Computed values

Compound & Space group & Case & Functional & Remark & Result & lab value \\
\hline
In₄SSeTe₄ & C2/m & - & DFT-r2SCAN & - & calculated VBM–CBM gap 0.00 eV & - \\
ordered MoS₀.₅Se₁.₅ & P-6m2 & (0001) in-plane biaxial strain of -1.5% & PBE+D3(BJ) & - & cell parameter a 3.196 Å; lattice parameter c 25.28 Å; density ρ 6.844 g/cm³; nearest-neighbor distance averaged over all atoms 2.477 Å; d_min(Se–first shell) 2.513 Å; longest center-to-vertex distance in the Se coordination polyhedron 2.520 Å & - \\
Zn₂HfSnO₆ & R3 & biaxially strained by +1.6% in the (11-20) plane, cell otherwise fixed & DFT-PBEsol & - & conduction-band effective mass 0.28 mₑ & - \\
ordered Mn₃Sn₀.₅Ge₀.₅ & P4/mmm & uniaxial strain ε = +0.5% along [100] & SevenNet-l3i5 (machine-learned potential) & not the ground state & volume per atom 13.6 Å^3/atom & - \\
ordered PdTe₀.₅Se₀.₅ & P-6m2 & at a pressure of 3 GPa & PET-MAD-S 1.6 (machine-learned potential) & - & volume per atom 23.5 Å^3/atom & - \\
LiAsBr₄ & C2/m & - & PBE+D3(BJ) & - & formation energy -1.01 eV atom⁻¹ & - \\
RbNaH₂O₂ & Pm & uniaxial strain ε = -2% along [001] & DFT-PBEsol & without LO-TO splitting & highest Γ-point phonon frequency 3713 cm⁻¹ & - \\
NbSSe & - & 2D sheet, in-plane strain: -3%, biaxial & SevenNet-0 (machine-learned potential) & - & strain energy per atom 19.25 meV atom⁻¹; avg. in-plane σ2D (tension > 0) -3.074 N/m & - \\
MnGaSe₂I & P2/m & - & DFT-r2SCAN & - & magnetization M 0.00 Bohr magnetons per atom & - \\
wurtzite AlAs & - & at the lattice parameters of GaAs & MACE-MPA-0 (machine-learned potential) & - & Voigt–Reuss–Hill shear modulus 34.55 GPa; E_VRH 90.93 GPa; elastic stiffness coefficient c11 129.7 GPa; elastic stiffness coefficient c12 62.72 GPa; elastic stiffness coefficient c13 50.01 GPa; elastic stiffness coefficient c33 156.2 GPa & unstrained AlAs (F-43m): shear modulus = 44 GPa, Young's modulus = 116 GPa \\
WSe₂ & - & 2D sheet & AM05 & - & formation energy -0.51 eV atom⁻¹ & - \\
W₂CoPt & Pmm2 & - & SCAN & - & near-Fermi-level density of states (DOS, window half-width ≈ 0.2 eV) 0.503 states/eV per atom; ⟨vF⟩ 5.008 10⁵ m/s & - \\
Li₂ScFeF₇ & Imma & - & PBE+U & - & volume per atom 13.2 Å^3/atom & - \\
AgNbS3 & R-3 & R3 order with 38% unlike pairs & MACE-MPA-0 (machine-learned potential) & - & volume per atom 21.2 Å^3/atom & - \\
rhombohedral Bi2Se3 & R-3m & +1.6% biaxial strain in the (0001) plane & PBE+D3(BJ) & - & strain perpendicular to the (0001) plane -1.800 % & - \\
SrGaAl₂Si & P-3m1 & - & DFT-r2SCAN & - & volume per atom 23.2 Å^3/atom & - \\